Simulation summary

1. Ra(N3)F in P4/nmm: DFT-HSE06 cell volume per atom 18 Å³ per atom